Calculated properties

1. C9H15NO7 (space group Cc, No. 9): r2SCAN+rVV10 electrons per atom (filled shells, C 2p) 2.6, band centre from the valence band top (filled shells, C 2p) -4.42 eV, electrons per atom (filled shells, H 1s) 0.6, band centre from the valence band top (filled shells, H 1s) -5.18 eV, electrons per atom (filled shells, O 2p) 4.7, band centre from the valence band top (filled shells, O 2p) -3.17 eV
2. Ho3Li4SbSe8 (space group R-3m, No. 166): hybrid DFT (HSE06) (remark: 4f levels left out) calculated band gap with spin-orbit coupling 2.12 eV
3. IrRh3La2As4 (space group P-4m2, No. 115): DFT (r2SCAN) net magnetic moment 0.05 μB per atom
4. Mo2CrSe2S4 (space group R3m, No. 160): r2SCAN+rVV10 shear modulus 33.0 GPa, Young's modulus 81.4 GPa, Poisson ratio 0.23, density 5.24 g/cm³, hydrostatic bulk modulus 37.3 GPa, universal anisotropy index 5.0